DFT results

amorphous HfO2 capacitor with TiN(001) electrodes and 5.2 excess O atoms per nm², Hf atom (bonded to 7 O at 2.07 to 2.38 Å and 1 F at 2.61 Å; bonded to the added F; 3.4 Å into the amorphous HfO2 from the electrode's outer plane) at F on O's site (1.9 Å into the amorphous HfO2 from the electrode's outer plane) in a stack by LAK ΔSCF on r²SCAN geometries (remark: atoms' shifts narrowly missed their lab check; one small model of the interface; the stack has a lower, rebuilt form; a final state screened by an electron from the metal, up to 1 eV under the poorly screened one; the oxide's binding energies are probably too high) => Hf 4f binding energy relative to gas-phase HfF4 (solid referenced to the Fermi level, gas to the vacuum level) -7.97 eV